Calculated properties

LiBO2 (I-42d), Zn on Li's site; r2SCAN with HSE06 band edges (remark: further charges may be stable); (+1/−1) charge transition level above the VBM: 7.01 eV; (+1/−1) charge transition level below the CBM: 2.20 eV
Bi<sub>2</sub>Fe<sub>0.5</sub>Al<sub>3.5</sub>O<sub>9</sub> (No. 55), disordered solid solution; r2SCAN+U; mean abs. μ<sub>spin</sub> in Fe spheres: 3.84 μ_B
bismuth indate (BiInO<sub>3</sub>) (No. 62), (100) facet, terminated by 2 O, with BiO beneath, from the bulk band edges; DFT-r2SCAN; E<sub>vac</sub> − E<sub>VBM</sub>: 6.14 eV
BaMgO<sub>2</sub> (No. 63), barium-on-magnesium antisite; r2SCAN with HSE06 band edges; emission bandwidth at 300 K for electron capture by a center of charge +1: 0.56 eV
W(Te<sub>0.1165</sub>Se<sub>0.8835</sub>)<sub>2</sub> (No. 194), disordered solid solution; r2SCAN+rVV10; average volume per atom: 21.4 A^3/atom
Tb<sub>3</sub>GaO<sub>6</sub>(110) slab (No. 36), O-terminated, with Tb beneath; DFT-r2SCAN (remark: 4f levels left out); unoccupied surface-state depth (E<sub>c</sub> − E<sub>ss</sub>): 0.38 eV; mean tensile surface stress (τ<sub>11</sub> + τ<sub>22</sub>)/2: 0.1 N/m
alpha-divanadium pentoxide (No. 59), interstitial oxygen, under the most favorable growth conditions for the defect; r2SCAN+rVV10 with HSE06 band edges (remark: further charges may be stable); defect formation energy of the 0 charge state for E<sub>F</sub> at the valence band edge: 1.85 eV; defect formation energy of the -2 charge state for E<sub>F</sub> at the valence band edge: 7.28 eV
Co<sub>0.492</sub>Rh<sub>0.508</sub> (No. 225), disordered solid solution; DFT-r2SCAN; mean abs. μ<sub>spin</sub> in Rh spheres: 0.73 μ_B; mean abs. μ<sub>spin</sub> in Co spheres: 2.16 μ_B
ZnAlPSe (No. 160), missing zinc atom, under the most favorable growth conditions for the defect; r2SCAN with HSE06 band edges (remark: further charges may be stable); defect formation energy of the -1 charge state for E<sub>F</sub> at the valence band edge: 2.85 eV; defect formation energy of the -2 charge state for E<sub>F</sub> at the valence band edge: 4.35 eV
corundum (aluminum(III) oxide), interstitial oxygen; DFT-HSE06 (remark: shallow levels aren't counted); lowest charge at which the defect is stable: -2 e
iron thiochromite (FeCr<sub>2</sub>S<sub>4</sub>) (No. 12), (40-1) facet, terminated by half a layer of Fe, with S beneath; DFT-r2SCAN; γ<sub>surf</sub>: 0.69 J/m2
Tl2Hg3S4 (C2/c), (100) surface, ending in TlS over S, from the bulk band edges; DFT-HSE06; electron affinity χ: 3.47 eV
MnV<sub>5</sub>O<sub>12</sub>(100) slab (No. 5), terminated by 3 O, with O beneath; DFT-r2SCAN; E<sub>vac</sub> − E<sub>F</sub>: 5.02 eV
CaNi<sub>3</sub>(0001) slab (No. 166), Ni-terminated, with Ca beneath; DFT-r2SCAN; E<sub>vac</sub> − E<sub>F</sub>: 3.27 eV
BaSr<sub>3</sub>Pd (No. 107); r2SCAN+rVV10; d<sub>NN</sub>(Sr–Pd): 2.99 Å; d<sub>NN</sub>(Ba–Pd): 3.06 Å
diamond-cubic Ge (Fd-3m), Si on Ge's site next to interstitial O; DFT-HSE06; E<sub>b</sub> (positive means attraction) for Si<sub>Ge</sub><sup>0</sup> + O<sub>i</sub><sup>0</sup> → (Si<sub>Ge</sub>–O<sub>i</sub>)<sup>0</sup>: 0.94 eV
Zn2TeSe (Cm), F on Se's site, site 2a at 0.18 0 0.05; r2SCAN+rVV10 with HSE06 band edges; zero-phonon transition energy for electron capture by the q = 0 defect: 1.24 eV; Franck–Condon relaxation energy on electron trapping by the 0 charge state: 0.85 eV; avg. phonon energy (e⁻ capture at q = 0): 16 meV; Huang–Rhys factor S (lower bound, electron capture, q = 0): 54.1; classical electron capture barrier ΔE<sub>b</sub> (initial charge 0): 0.04 eV
ErCoSi(100) slab (No. 62), Si-terminated, with Co beneath; DFT-r2SCAN; mean tensile surface stress (τ<sub>11</sub> + τ<sub>22</sub>)/2: 1.4 N/m
Zn<sub>3</sub>InGaO<sub>6</sub> (No. 160), indium-on-zinc antisite, 3a site at (0, 0, 0.52); DFT-HSE06; (+1/0) charge transition level above the VBM: 2.77 eV; (+1/0) charge transition level below the CBM: 0.03 eV
Li<sub>2</sub>Pt(IO<sub>3</sub>)<sub>6</sub> (No. 143), hydrogen interstitial; DFT-HSE06 (remark: further charges may be stable); (+1/0) charge transition level above the VBM: 2.41 eV; (+1/0) charge transition level below the CBM: 1.13 eV; (0/−1) charge transition level above the VBM: 2.59 eV; (0/−1) charge transition level below the CBM: 0.94 eV
TmNi4In (F-43m), (110) surface, top layer half a plane of Ni, then TmNi2In; DFT-r2SCAN; mean tensile surface stress (τ<sub>11</sub> + τ<sub>22</sub>)/2: 1.9 N/m
hexagonal La2O3 (P-3m1), O vacancy, site 2d at 1/3 2/3 0.65; r2SCAN with HSE06 band edges (remark: further charges may be stable); photoluminescence linewidth at 300 K for recombination of a valence-band hole with the defect in charge state +1: 0.59 eV
full-Heusler Pd<sub>2</sub>TiSn(111) slab, Pd-terminated, with Sn beneath; DFT-r2SCAN; E<sub>vac</sub> − E<sub>F</sub>: 4.02 eV
Na<sub>2</sub>GeTeO<sub>6</sub>(10-11) slab (No. 163), O-terminated, with Na beneath, from the bulk band edges; DFT-r2SCAN; E<sub>vac</sub> − E<sub>VBM</sub>: 7.16 eV
petedunnite (CaZnSi<sub>2</sub>O<sub>6</sub>), missing oxygen atom, Wyck. 8f, x/a = 0.14, y/b = 0.25, z/c = 0.68; r2SCAN with HSE06 band edges (remark: further charges may be stable); (+2/0) charge transition level above the VBM: 3.49 eV; (+2/0) charge transition level below the CBM: 2.69 eV
EuCuIn<sub>4</sub>(001) slab (No. 63), terminated by half a layer of EuCuIn, with In beneath; DFT-r2SCAN; outward displacement of the outermost Eu atoms relative to the slab centre: -0.31 Å; outward displacement of the outermost Cu atoms relative to the slab centre: -0.43 Å; outward displacement of the outermost In atoms relative to the slab centre: 0.02 Å
MgCdZn<sub>2</sub>Se<sub>4</sub> (No. 121), indium substitutional on cadmium, under the most favorable growth conditions for the defect; r2SCAN+rVV10 with HSE06 band edges (remark: further charges may be stable); defect formation energy E^f for a mid-gap Fermi level: -0.15 eV
magnesium orthotellurate (Mg<sub>3</sub>TeO<sub>6</sub>) (No. 148), magnesium-on-tellurium antisite, lattice site 3a (0 0 0), growth environment most favourable for its incorporation; r2SCAN with HSE06 band edges; defect formation energy of the -3 charge state for E<sub>F</sub> at the valence band edge: 15.47 eV; defect formation energy of the -4 charge state for E<sub>F</sub> at the valence band edge: 19.92 eV
GdPd<sub>2</sub>Ge<sub>2</sub>(103) slab (No. 139), Pd-terminated, with Ge beneath; DFT-r2SCAN; E<sub>vac</sub> − E<sub>F</sub>: 4.27 eV
SrGeO3 (Pm-3m), (100) surface, ending in SrO over GeO2; DFT-r2SCAN; E<sub>vac</sub> − E<sub>F</sub>: 2.91 eV
zinc-blende GaAs (F-43m), As on Ga's site next to Cu on Ga's site; DFT-HSE06; E<sub>b</sub> (positive means attraction) for As<sub>Ga</sub><sup>+2</sup> + Cu<sub>Ga</sub><sup>-1</sup> → (As<sub>Ga</sub>–Cu<sub>Ga</sub>)<sup>+1</sup>: 0.78 eV; E<sub>b</sub> (positive means attraction) for As<sub>Ga</sub><sup>+1</sup> + Cu<sub>Ga</sub><sup>-1</sup> → (As<sub>Ga</sub>–Cu<sub>Ga</sub>)<sup>0</sup>: 1.22 eV; E<sub>b</sub> (positive means attraction) for As<sub>Ga</sub><sup>+1</sup> + Cu<sub>Ga</sub><sup>-2</sup> → (As<sub>Ga</sub>–Cu<sub>Ga</sub>)<sup>-1</sup>: 0.67 eV
eta-Ta2N3 (Pnma), (100) surface, ending in N over Ta and N; DFT-r2SCAN; mean tensile surface stress (τ<sub>11</sub> + τ<sub>22</sub>)/2: -1.0 N/m